Calculated properties

Ti3VO8 in Immm, +1% uniaxial strain along [010] | DFT (PBE) | maximum first-shell O–neighbour separation r$_{max}$: 2.012 Å | mean transverse strain ε$_{trans}$: -0.122 %
ZrHfO$_{4}$ in No. 65, -0.8% axial strain in the [001] direction | DFT (PBEsol) | maximum first-shell O–neighbour separation r$_{max}$: 2.103 Å | mean transverse strain ε$_{trans}$: 0.269 %
TiHfO$_{4}$ in No. 30, ε$_{biax}$ = +2.4% in the (001) plane | DFT (PBE) | maximum first-shell O–neighbour separation r$_{max}$: 2.246 Å | strain component in the direction normal to (001): -2.375 %
Ti$_{3}$ZrO$_{8}$ in No. 10, ε$_{biax}$ = -3% in the (100) plane | DFT (PBE) | maximum first-shell O–neighbour separation r$_{max}$: 2.130 Å | strain component in the direction normal to (100): 3.654 %
SnGeO4 in P2/c, -3.6% biaxial strain in the (100) plane | r2SCAN meta-GGA | maximum first-shell O–neighbour separation r$_{max}$: 2.119 Å | strain component in the direction normal to (100): 3.502 %
kyanite (Al$_{2}$SiO$_{5}$), +1% axial strain in the [001] direction | DFT (PBE) | maximum first-shell O–neighbour separation r$_{max}$: 2.021 Å | mean transverse strain ε$_{trans}$: -0.241 %
SnGeSi$_{2}$O$_{8}$ in No. 35, ε$_{biax}$ = -1% in the (001) plane | r2SCAN meta-GGA | maximum first-shell O–neighbour separation r$_{max}$: 2.207 Å | strain component in the direction normal to (001): 0.597 %
SiGe$_{3}$O$_{8}$ in No. 71, 6 GPa | DFT (PBEsol) | maximum first-shell O–neighbour separation r$_{max}$: 1.899 Å | volume strain ε$_{V}$: -2.335 %
SnWO5 in Pm, -0.5% biaxial strain in the (001) plane | DFT (PBEsol) | maximum first-shell O–neighbour separation r$_{max}$: 2.171 Å | strain component in the direction normal to (001): 0.147 %
TiZr$_{2}$GeO$_{8}$ in No. 8, 5 GPa | r2SCAN meta-GGA | maximum first-shell O–neighbour separation r$_{max}$: 2.172 Å | volume strain ε$_{V}$: -2.966 %
NbWO$_{4}$ in No. 65 | DFT (PBEsol) | maximum first-shell O–neighbour separation r$_{max}$: 2.062 Å
VTiO$_{4}$ in No. 65, ε$_{biax}$ = -0.75% in the (100) plane | DFT (PBE) | maximum first-shell O–neighbour separation r$_{max}$: 2.002 Å | strain component in the direction normal to (100): 0.256 %
AlTaO4 in Cmmm, at 3 GPa | DFT (PBEsol) | maximum first-shell O–neighbour separation r$_{max}$: 1.981 Å | volume strain ε$_{V}$: -1.295 %
Ta$_{2}$O$_{5}$ in No. 25, -2.4% axial strain in the [010] direction | DFT (PBEsol) | maximum first-shell O–neighbour separation r$_{max}$: 2.132 Å | mean transverse strain ε$_{trans}$: 0.523 %
Sr4AgCuO8 in C2/m, -1.5% biaxial strain in the (001) plane | DFT (PBE) | maximum first-shell O–neighbour separation r$_{max}$: 2.081 Å | strain component in the direction normal to (001): 1.130 %
GeSi$_{3}$O$_{8}$ in No. 71, 8 GPa | DFT (PBEsol) | maximum first-shell O–neighbour separation r$_{max}$: 1.858 Å | volume strain ε$_{V}$: -2.730 %
BiSbO$_{4}$ in No. 14, ε$_{biax}$ = -4.5% in the (001) plane | DFT (PBEsol) | maximum first-shell O–neighbour separation r$_{max}$: 2.057 Å | strain component in the direction normal to (001): 5.754 %
Sn$_{2}$CdMgO$_{6}$ in No. 31, ε$_{biax}$ = +1.5% in the (001) plane | DFT (PBEsol) | maximum first-shell O–neighbour separation r$_{max}$: 2.408 Å | strain component in the direction normal to (001): -1.317 %
MgCu2O3 in Pmmn, -3% biaxial strain in the (001) plane | DFT (PBEsol) | maximum first-shell O–neighbour separation r$_{max}$: 2.221 Å | strain component in the direction normal to (001): 3.515 %
Ti$_{3}$N$_{2}$O$_{3}$ in No. 36, ε$_{biax}$ = +2.4% in the (001) plane | DFT (PBE) | maximum first-shell O–neighbour separation r$_{max}$: 2.234 Å | strain component in the direction normal to (001): -1.696 %
H$_{2}$SeO$_{3}$ in No. 1 | r2SCAN+D3(BJ) | maximum first-shell O–neighbour separation r$_{max}$: 1.719 Å
PtCrO$_{2}$ in No. 12, ε$_{biax}$ = -2% in the (010) plane | DFT (PBEsol) | maximum first-shell O–neighbour separation r$_{max}$: 1.972 Å | strain component in the direction normal to (010): 2.170 %
Ti$_{2}$SrBaO$_{6}$ in No. 25, +1.6% axial strain in the [001] direction | r2SCAN meta-GGA | maximum first-shell O–neighbour separation r$_{max}$: 2.147 Å
ZnMgO$_{2}$ in No. 59 | r2SCAN meta-GGA | maximum first-shell O–neighbour separation r$_{max}$: 2.145 Å